Computed values

HSE06 predicts that a (010)-oriented surface of scandium phosphide (Sc3P) [#62] (8.3 Å thin film) has a DOS near EF (about ±0.2 eV) of 0.719 states/eV per atom.
HSE06 gives a substitutional Ge impurity at the S site in Cu3AsS4 [#215] (1 out of 16) (remark: doubtful: the average over energy may be far from the value at the Fermi level itself, and can even change the other way) a DOS near EF (about ±0.4 eV) of 0.208 states/eV per atom.
mBEEF predicts that Hg3BeTeS3 [#38] has a hole effective mass (harmonic mean over directions) of 0.152 m₀ and a mixing energy relative to BeHg3Te4 and BeHg3S4 in the Amm2 structure of -12.88 meV atom⁻¹.
PET-MAD-S 1.6 (machine-learned potential) gives ZnNa2SiSe4 [#82] (remark: without LO-TO splitting) a highest phonon wavenumber at q = 0 (without LO–TO splitting) of 414 1/cm.